Crystal & Space group & Theory & Result \\
\hline
HgGaPaCl6 & P-31c & r2SCAN+rVV10 & per-atom electron population of the occupied Hg(5d) states 10; band center ε_5d − E$_{VBM}$ of occupied Hg states -4.12 eV; per-atom electron population of the occupied Ga(4s) states 1.9; band center ε_4s − E$_{VBM}$ of occupied Ga states -3.27 eV; per-atom electron population of the occupied Ga(4p) states 0.8; per-atom electron population of the occupied Pa(6d) states 2.5 \\
Y$_{5}$Ga$_{2}$As & I4/mcm & DFT-r2SCAN & per-atom electron population of the occupied Y(4d) states 2.0; yttrium 4d band centre (filled states only, Fermi level at zero) -1.81 eV; per-atom electron population of the occupied Ga(4s) states 1.2; gallium 4s band centre (filled states only, Fermi level at zero) -6.39 eV; per-atom electron population of the occupied Ga(4p) states 2.5; gallium 4p band centre (filled states only, Fermi level at zero) -1.75 eV \\
C24H32N4O6 & P-1 & r2SCAN+rVV10 & per-atom electron population of the occupied C(2p) states 2.8; band center ε_2p − E$_{VBM}$ of occupied C states -4.60 eV; per-atom electron population of the occupied H(1s) states 0.7; band center ε_1s − E$_{VBM}$ of occupied H states -5.02 eV; per-atom electron population of the occupied O(2p) states 4.7; band center ε_2p − E$_{VBM}$ of occupied O states -3.01 eV \\
Ba$_{5}$Bi$_{2}$AsO & Cmc2$_{1}$ & r2SCAN+rVV10 & per-atom electron population of the occupied As(4s) states 1.8; arsenic 4s band centre (filled states only, Fermi level at zero) -8.62 eV; per-atom electron population of the occupied As(4p) states 4.8; arsenic 4p band centre (filled states only, Fermi level at zero) -0.65 eV; per-atom electron population of the occupied O(2p) states 5.3; oxygen 2p band centre (filled states only, Fermi level at zero) -2.62 eV \\
CaPdZn$_{4}$ & F$\bar{4}$3m & DFT-r2SCAN & per-atom electron population of the occupied Pd(4d) states 9.6; palladium 4d band centre (filled states only, Fermi level at zero) -3.12 eV; per-atom electron population of the occupied Zn(3d) states 10; zinc 3d band centre (filled states only, Fermi level at zero) -7.96 eV \\
ZrIrZnAl & F$\bar{4}$3m & DFT-r2SCAN & per-atom electron population of the occupied Zr(4d) states 3.4; band center ε_4d − E$_{VBM}$ of occupied Zr states -2.70 eV; per-atom electron population of the occupied Ir(5d) states 8.1; band center ε_5d − E$_{VBM}$ of occupied Ir states -3.06 eV; per-atom electron population of the occupied Zn(3d) states 9.9; band center ε_3d − E$_{VBM}$ of occupied Zn states -7.88 eV \\
Ra$_{3}$Sb$_{2}$S$_{8}$ & P$\bar{3}$m1 & r2SCAN+rVV10 & per-atom electron population of the occupied Sb(5s) states 1.3; band center ε_5s − E$_{VBM}$ of occupied Sb states -10.73 eV; per-atom electron population of the occupied Sb(5p) states 2.5; per-atom electron population of the occupied S(3p) states 4.9; band center ε_3p − E$_{VBM}$ of occupied S states -1.71 eV \\
CaBiO$_{2}$F & P2$_{1}$/m & DFT-r2SCAN & per-atom electron population of the occupied F(2p) states 5.8; band center ε_2p − E$_{VBM}$ of occupied F states -3.14 eV \\
Ga$_{2}$Al$_{4}$O$_{9}$ & P$\bar{3}$c1 & DFT-r2SCAN & per-atom electron population of the occupied O(2p) states 5.1; band center ε_2p − E$_{VBM}$ of occupied O states -2.44 eV \\
Ag3Au5 & Cmmm & DFT-r2SCAN & per-atom electron population of the occupied Ag(4d) states 9.9; silver 4d band centre (filled states only, Fermi level at zero) -4.60 eV; per-atom electron population of the occupied Au(5d) states 9.8; gold 5d band centre (filled states only, Fermi level at zero) -4.31 eV \\
CaCu7O12 & Im-3 & DFT-r2SCAN & per-atom electron population of the occupied Cu(3d) states 9.0; copper 3d band centre (filled states only, Fermi level at zero) -3.33 eV; per-atom electron population of the occupied O(2p) states 5.0; oxygen 2p band centre (filled states only, Fermi level at zero) -3.18 eV \\
Hf$_{4}$PdC$_{2}$ & Cmcm & DFT-r2SCAN & per-atom electron population of the occupied Hf(5d) states 2.9; hafnium 5d band centre (filled states only, Fermi level at zero) -2.62 eV; per-atom electron population of the occupied Pd(4d) states 9.1; palladium 4d band centre (filled states only, Fermi level at zero) -4.11 eV; per-atom electron population of the occupied C(2p) states 3.4; carbon 2p band centre (filled states only, Fermi level at zero) -3.19 eV \\
PbLaO$_{2}$Cl & P2$_{1}$/m & DFT-r2SCAN & per-atom electron population of the occupied Pb(6s) states 1.8; band center ε_6s − E$_{VBM}$ of occupied Pb states -5.59 eV; per-atom electron population of the occupied Pb(6p) states 1.0; band center ε_6p − E$_{VBM}$ of occupied Pb states -2.29 eV; per-atom electron population of the occupied La(5d) states 1.2; band center ε_5d − E$_{VBM}$ of occupied La states -2.59 eV \\
LaPdAl$_{4}$ & Cmcm & DFT-r2SCAN & per-atom electron population of the occupied La(5d) states 2.5; lanthanum 5d band centre (filled states only, Fermi level at zero) -2.39 eV; per-atom electron population of the occupied La(4f) states 0.2; lanthanum 4f band centre (filled states only, Fermi level at zero) -1.51 eV; per-atom electron population of the occupied Pd(4d) states 9.3; palladium 4d band centre (filled states only, Fermi level at zero) -4.43 eV \\
MnRh$_{3}$Zn$_{3}$ & R$\bar{3}$m & DFT-r2SCAN & per-atom electron population of the occupied Mn(3d) states 5.4; manganese 3d band centre (filled states only, Fermi level at zero) -3.04 eV; per-atom electron population of the occupied Rh(4d) states 8.7; rhodium 4d band centre (filled states only, Fermi level at zero) -2.18 eV; per-atom electron population of the occupied Zn(3d) states 10; zinc 3d band centre (filled states only, Fermi level at zero) -6.83 eV \\
Sc$_{5}$Mg$_{2}$Pd$_{2}$Pt & P4/mbm & DFT-r2SCAN & per-atom electron population of the occupied Sc(3d) states 1.9; scandium 3d band centre (filled states only, Fermi level at zero) -1.81 eV; per-atom electron population of the occupied Pd(4d) states 9.3; palladium 4d band centre (filled states only, Fermi level at zero) -3.86 eV; per-atom electron population of the occupied Pt(5d) states 9.0; platinum 5d band centre (filled states only, Fermi level at zero) -3.90 eV \\
Ni5PdGa2 & Pbam & DFT-r2SCAN & per-atom electron population of the occupied Ni(3d) states 8.8; nickel 3d band centre (filled states only, Fermi level at zero) -1.86 eV; per-atom electron population of the occupied Pd(4d) states 9.3; palladium 4d band centre (filled states only, Fermi level at zero) -3.74 eV; per-atom electron population of the occupied Ga(4s) states 1.3; gallium 4s band centre (filled states only, Fermi level at zero) -7.28 eV \\
ZrTaTe4 & P-3m1 & r2SCAN+rVV10 & per-atom electron population of the occupied Zr(4d) states 3.0; zirconium 4d band centre (filled states only, Fermi level at zero) -2.82 eV; per-atom electron population of the occupied Ta(5d) states 4.0; tantalum 5d band centre (filled states only, Fermi level at zero) -2.87 eV; per-atom electron population of the occupied Te(5s) states 1.8; tellurium 5s band centre (filled states only, Fermi level at zero) -11.45 eV \\
WMoNi2P4 & P-6m2 & DFT-r2SCAN & per-atom electron population of the occupied P(3p) states 3.6; phosphorus 3p band centre (filled states only, Fermi level at zero) -5.10 eV \\
Ti$_{4}$PN$_{2}$S & P$\bar{6}$m2 & DFT-r2SCAN & per-atom electron population of the occupied S(3p) states 4.6; sulfur 3p band centre (filled states only, Fermi level at zero) -5.56 eV \\
Tl$_{3}$ZnBr$_{5}$ & I4/mcm & r2SCAN+rVV10 & per-atom electron population of the occupied Tl(6s) states 1.9; band center ε_6s − E$_{VBM}$ of occupied Tl states -3.55 eV; per-atom electron population of the occupied Tl(6p) states 0.8; per-atom electron population of the occupied Zn(3d) states 10; band center ε_3d − E$_{VBM}$ of occupied Zn states -6.16 eV; per-atom electron population of the occupied Br(4p) states 5.5 \\
YCo$_{2}$Ge$_{2}$ & P4/nmm & DFT-r2SCAN & per-atom electron population of the occupied Ge(4p) states 3.0; germanium 4p band centre (filled states only, Fermi level at zero) -3.46 eV \\
I$_{2}$BrCl & Cmc2$_{1}$ & r2SCAN+rVV10 & per-atom electron population of the occupied I(5p) states 4.7; band center ε_5p − E$_{VBM}$ of occupied I states -2.13 eV; per-atom electron population of the occupied Br(4p) states 5.2; band center ε_4p − E$_{VBM}$ of occupied Br states -1.98 eV; per-atom electron population of the occupied Cl(3p) states 5.3; band center ε_3p − E$_{VBM}$ of occupied Cl states -2.26 eV \\
Cu$_{2}$Ga & Pnma & DFT-r2SCAN & per-atom electron population of the occupied Cu(3d) states 9.7; copper 3d band centre (filled states only, Fermi level at zero) -3.60 eV; per-atom electron population of the occupied Ga(4s) states 1.2; gallium 4s band centre (filled states only, Fermi level at zero) -7.30 eV; per-atom electron population of the occupied Ga(4p) states 2.7; gallium 4p band centre (filled states only, Fermi level at zero) -4.29 eV \\